Crystal, Space group, Case, Method, O–O–Hf bond angle [deg]
α-quartz SiO2, P3221, "hafnium–oxygen complex (Hf_Si–O_i), charge 0, C1 symmetry, atom: the defect's O, with 1 O and 1 Hf as neighbours", r2SCAN meta-GGA, 72